- ordered AlP0.6As0.4 (R3m), biaxially strained by -1.2% in the (0001) plane: DFT-HSE06 computed band gap 1.94 eV
- BaPt3Ag2 (P6/mmm): DFT (LDA) density of states within about 0.2 eV of the Fermi level 0.338 states/eV per atom
- BaPdTe2O6 (C2/c): MACE-MPA-0 (machine-learned potential) volume 18.8 Å³/atom
- Ti2CN (Pnnm), cell parameters taken from Zr2CN: DFT-r2SCAN mean distance to the nearest neighbour 2.054 Å, mean distance from the Ti site to its 6 nearest neighbours 2.346 Å
- CoRh2Ir (I-4m2): DFT-r2SCAN volume 13.3 Å³/atom
- SnPb5Te6 (P-31m): PET-OMat-S (machine-learned potential) volume 35.6 Å³/atom
- Ga2AlAs2P (Cm): HISS (remark: doubtful: it includes the strain energy of another functional's geometry) energy of mixing from Ga2AlP3 and Ga2AlAs3 in the Cmc21 structure 6.818 meV/atom
- Mg2RuGa3 (R-3m), biaxially strained by -2% in the (0001) plane: SevenNet-l3i5 (machine-learned potential) (remark: without LO-TO splitting) highest zone-center phonon 314 cm-1
- ScAlN2 (R3m), at 12 GPa: TASK computed smallest direct gap 4.287 eV
- GdScCu2O2Te2 (P4mm): DFT-HSE06 (remark: doubtful) hole mass (harmonic mean over directions) 0.440 m_e
- InAl7As5Sb3 (R3m): DFT-PBEsol formation energy -0.26 eV/atom
- L10 NiPd (P4/mmm): EAM (force field) shear modulus (Hill average) 49.42 GPa, Young's modulus (Hill average) 134.0 GPa, elastic constant C11 227.1 GPa, elastic constant C12 94.84 GPa, elastic constant C13 140.8 GPa, elastic constant C33 188.4 GPa